DFT results

When the reaction Mo(CH2CHCH2)Cp(CO)2* → Mo(CH2CCH2)Cp(CO)2* + H* on Mo(321) precovered with 1.8 (Cp) per nm² (surface cell area 1.67 nm²) is calculated with harmonic transition-state theory on optB88-vdW//rev-vdW-DF2 (remark: the same calculation in rev-vdW-DF2 missed its lab check on clean surfaces' barriers; may be too fast, as any rise to the separated fragments isn't counted), the log10 of the reactive sticking coefficient at 300 °C, neglecting site blocking by the layer is 0.0.
We ran harmonic transition-state theory on RPBE//rev-vdW-DF2 on HCOOH* dissociation into HCO* and OH* on Ru(0001) with 4.9 preadsorbed C2H5 per nm² (surface cell area 1.02 nm²) (remark: the layer has a lower arrangement that the search missed; the search may have missed a lower arrangement of the layer; any barrier to entering the layer is left out) and found that its log10 of the reactive sticking coefficient at 300 °C, neglecting site blocking by the layer is -13.9.